Simulation summary

Compound	Symmetry	Functional	Result
CsCeTe2	P63/mmc, no. 194	r2SCAN+rVV10 shifted to the HSE06 gap	real part of the refractive index at 589 nm with the electric field perpendicular to c 2.46; refractive index at 589 nm for light polarized along c 2.33
BiMgO3	P21/c, no. 14	r2SCAN shifted to the HSE06 gap	RI at 589 nm (close to the ab-plane normal) 2.35; refractive index n at 8° from [100] (λ = 589 nm) 2.53; refractive index n along [010] at λ = 589 nm 2.64
Li2SnN2	P-3m1, no. 164	r2SCAN shifted to the HSE06 gap	real part of the refractive index at 589 nm with the electric field perpendicular to c 2.46; refractive index at 589 nm for light polarized along c 2.35
RhSeF	C2/m, no. 12	r2SCAN+rVV10 shifted to the HSE06 gap	refractive index n at 61° from [100] (λ = 589 nm) 2.81; refractive index n along [010] at λ = 589 nm 3.48; refractive index at 26° from [001] at a wavelength of 589 nm 3.78
Th3PN3	R-3, no. 148	r2SCAN shifted to the HSE06 gap	real part of the refractive index at 589 nm with the electric field perpendicular to c 3.02; refractive index at 589 nm for light polarized along c 3.17
C4H8N4O2	P-1, no. 2	r2SCAN+rVV10 shifted to the HSE06 gap	refractive index n at 33° from [100] (λ = 589 nm) 1.48; refractive index at 589 nm in a direction 31° from the b axis 1.84; refractive index at 31° from [001] at a wavelength of 589 nm 1.96
SrEu2(PO4)2	R-3m, no. 166	r2SCAN shifted to the HSE06 gap	real part of the refractive index at 589 nm with the electric field perpendicular to c 1.82; refractive index at 589 nm for light polarized along c 1.80
C14H11Br2Cu2N5	P-1, no. 2	r2SCAN+rVV10 shifted to the HSE06 gap	refractive index n at 27° from [100] (λ = 589 nm) 1.75; refractive index at 589 nm in a direction 53° from the b axis 2.10; refractive index at 589 nm in a direction 37° from the b axis 2.33
Nb2RuPtSn2	I-42d	r2SCAN shifted to the HSE06 gap	real part of the refractive index at 589 nm with the electric field perpendicular to c 6.71; refractive index at 589 nm for light polarized along c 6.45
Cs3WF6	P4/mnc	r2SCAN+U shifted to the HSE06 gap	real part of the refractive index at 589 nm with the electric field perpendicular to c 1.58; refractive index at 589 nm for light polarized along c 1.59
Pb2CdO2F2	C2/m, no. 12	r2SCAN+rVV10 shifted to the HSE06 gap	refractive index at 11° from [001] at a wavelength of 589 nm 2.06; refractive index n along [010] at λ = 589 nm 2.15; refractive index n at 17° from [100] (λ = 589 nm) 2.18
CsRbKH3	P21/m, no. 11	r2SCAN+rVV10 shifted to the HSE06 gap	refractive index at 47° from [001] at a wavelength of 589 nm 1.69; refractive index n at 36° from [100] (λ = 589 nm) 1.69; refractive index n along [010] at λ = 589 nm 1.71
Pr4NdN5	I4	r2SCAN shifted to the HSE06 gap	real part of the refractive index at 589 nm with the electric field perpendicular to c 2.84; refractive index at 589 nm for light polarized along c 3.08
C4H7CdN3O6S	P-1, no. 2	r2SCAN+rVV10 shifted to the HSE06 gap	refractive index at 19° from [001] at a wavelength of 589 nm 1.65; refractive index n at 48° from [100] (λ = 589 nm) 1.74; refractive index n at 50° from [100] (λ = 589 nm) 1.86
Ag5SbSe4	Cmc21	r2SCAN shifted to the HSE06 gap	RI at 589 nm (along a) 3.65; refractive index n along [010] at λ = 589 nm 3.56; refractive index at 589 nm for light polarized along c 3.51
C18H6F10	P-1, no. 2	r2SCAN+rVV10 shifted to the HSE06 gap	refractive index at 44° from [001] at a wavelength of 589 nm 1.47; refractive index at 589 nm in a direction 35° from the b axis 1.87; refractive index at 589 nm in a direction 55° from the b axis 4.21
YInTeS	R3m, no. 160	r2SCAN+rVV10 shifted to the HSE06 gap	real part of the refractive index at 589 nm with the electric field perpendicular to c 3.35; refractive index at 589 nm for light polarized along c 3.84
ScPaBr6	C2/m, no. 12	r2SCAN+rVV10 shifted to the HSE06 gap	refractive index n at 54° from [100] (λ = 589 nm) 0.63; refractive index at 35° from [001] at a wavelength of 589 nm 1.98; refractive index n along [010] at λ = 589 nm 1.99
Tl(HF)2(AsF6)	C2/m	r2SCAN shifted to the HSE06 gap	refractive index n along [010] at λ = 589 nm 1.47; RI at 589 nm (along a) 1.47; RI (λ = 589 nm, ⊥ ab plane) 1.51
KPuBr4	C2/m	r2SCAN+rVV10 shifted to the HSE06 gap	refractive index n at 14° from [100] (λ = 589 nm) 1.71; refractive index n along [010] at λ = 589 nm 1.78; refractive index at 29° from [001] at a wavelength of 589 nm 1.78
YCuSe2	P2/m	r2SCAN shifted to the HSE06 gap	refractive index at 21° from [001] at a wavelength of 589 nm 3.18; refractive index n along [010] at λ = 589 nm 3.36; refractive index n at 19° from [100] (λ = 589 nm) 3.45
Ca2NAt	R-3m	r2SCAN shifted to the HSE06 gap+SOC	real part of the refractive index at 589 nm with the electric field perpendicular to c 2.57; refractive index at 589 nm for light polarized along c 2.66
CrTh3N6	Cmc21, no. 36	r2SCAN shifted to the HSE06 gap	RI at 589 nm (along a) 2.94; refractive index n along [010] at λ = 589 nm 2.96; refractive index at 589 nm for light polarized along c 3.11
Cs3LaBi2O6	P-3m1, no. 164	r2SCAN+rVV10 shifted to the HSE06 gap	real part of the refractive index at 589 nm with the electric field perpendicular to c 2.04; refractive index at 589 nm for light polarized along c 1.98